First-principles data

We ran HSE06 on O vacancy with added Cl near the amorphous SiO2/amorphous InGaZnO4 interface (3.3 Å into the a-InGaZnO4 from interface 1) (remark: one site in one model; includes a wider rearrangement of the stack; a lower structure may be missing; not checked against measurements) and found that its passivation energy with respect to molecular Cl2 for EF at midgap of amorphous InGaZnO4 (exothermic < 0) is 0.64 eV and its reaction energy for passivating the defect with HCl and liberating 1/2 H2, Fermi level at the middle of the amorphous InGaZnO4 band gap (exothermic negative) is 1.62 eV.